{"compound": "monoclinic ZrO2", "space_group": "P21/c", "system": "As on O's site, charge 0, spin 1/2, on the O site with 3 Zr at a mean 2.09 Å, about C1 symmetry, nucleus: Zr with 6 O at 2.07 to 2.29 Å and 1 As at 2.53 Å, 2.53 Å from the atom with the most spin", "method": "HSE06", "remark": "this charge is never the stable one; the isotropic part is numerically unsure by about 3 MHz; the isotropic part lacks core polarization", "a_iso(⁹¹Zr) [MHz]": -52.5}